Computed values

PtGe7SeTe7 [Cm] by HSE06 -> calculated band gap 0.00 eV
trigonal InAl₅P₂As₄ [P3m1, #156], at 0.5 GPa by PET-OMAD-S (machine-learned potential) -> volume 22.7 Å³/atom
hexagonal ScAgGa [P-6m2, #187] by r2SCAN -> lattice constant a 4.479 Å, lattice constant c 3.179 Å, density 6.692 g/cm³, mean distance to the nearest neighbour 2.736 Å
triclinic C₄H₈N₂O₂Se [P-1, #2], +3% uniaxial strain along [010] by rVV10 (remark: doubtful) -> electron effective mass 3.52 m_e